cubic HoOH(110) [F-43m, No. 216], 3.7 Å thick layer; BEEF-vdW; VBM depth below vacuum 4.80 eV
hexagonal U2OsAl3 [P6_3/mmc, No. 194]; LDA (VWN); near-Fermi-level density of states (DOS, window half-width ≈ 0.4 eV) 1.797 states/eV per atom; near-E_F spin polarization 33.03 %; largest on-site spin moment 1.635 μ_B
Co2Ni3Al5 [C2/m]; OFR2; near-Fermi-level density of states (DOS, window half-width ≈ 0.4 eV) 0.590 states/eV per atom
TaSiP, (100)-oriented film, thickness ≈ 8 Å, indices referred to the ordered cell, W substituted for the outermost Ta; LDA; vacuum work function 5.00 eV
tetragonal Sc2HfRu3 [P4/mmm, No. 123], neutral H interstitial, 24-atom supercell; MS0; near-Fermi-level density of states (DOS, window half-width ≈ 0.4 eV) 0.515 states/eV per atom
GeTe2 [I-42d], (110) surface, 16.4 Å film; PBEsol (remark: doubtful: the gap is so narrow that the bands may be crossed or inverted); theoretical minimum direct band gap 0.291 eV
tetragonal YbCu2Si2(100) [I4/mmm, No. 139], 7.8 Å thick layer; HISS; theoretical VBM–CBM gap 0.00 eV [experimental value: bulk YbCu2Si2 (ThCr2Si2 type, I4/mmm): band gap = 0 eV (a metal, no gap)]
Nb8RhCo2Sb4 [I-42m], neutral Sb vacancy, 30-atom cell; LDA; near-Fermi-level density of states (DOS, window half-width ≈ 0.4 eV) 0.887 states/eV per atom
trigonal VPt4SSe9 [P3m1, No. 156]; r²SCAN+D3(BJ); lattice parameter a 3.688 angstrom; lattice parameter c 26.33 angstrom
trigonal Y3IrRhPtZn3 [P3, No. 143]; PBEsol; near-Fermi-level density of states (DOS, window half-width ≈ 0.4 eV) 0.556 states/eV per atom
KAs4O6Br [P6/mmm], neutral As vacancy, 36-atom cell; HSE06; theoretical largest E_g near the Fermi energy 3.169 eV; largest on-site spin moment 0.292 μ_B
rhombohedral FeNi2GeO6 [R3, No. 146], neutral Ge vacancy defect, 40-atom supercell; r²SCAN; near-Fermi-level density of states (DOS, window half-width ≈ 0.4 eV) 0.186 states/eV per atom; near-E_F spin polarization 88.21 %; net spin magnetization integrated over the cell 28 μ_B; largest on-site spin moment 3.995 μ_B
orthorhombic NbPdSi(010) [Pnma, No. 62], 3.7 Å thick layer; r²SCAN; average nearest-neighbor distance ⟨d_NN⟩ 2.505 angstrom; height difference between the highest and lowest nuclei in the film 2.706 angstrom; min. internuclear distance 2.437 angstrom
tetragonal Zr5RuFe4 [P4/mmm, No. 123]; MACE-MPA-0 (machine-learned potential); arithmetic mean of the Voigt and Reuss shear moduli 56.86 GPa; aggregate Young's modulus Y (VRH) 150.1 GPa; C11 262.6 GPa; C12 77.06 GPa; C13 78.97 GPa; C33 254.7 GPa
trigonal Mo2CuAl9 [P312, No. 149], neutral Mo vacancy defect (next to 12 Al), 36-atom supercell; r²SCAN+SOC; near-Fermi-level density of states (DOS, window half-width ≈ 0.4 eV) 0.437 states/eV per atom
rhombohedral TiAgAl3 [R3m, No. 160], neutral antisite Ti on the Al sublattice (next to 9 Al and 3 Ti), 35-atom supercell; r²SCAN; average displacement of first-nearest-neighbor atoms away from the defect site 0.009 angstrom; max. displacement of host atoms 0.079 angstrom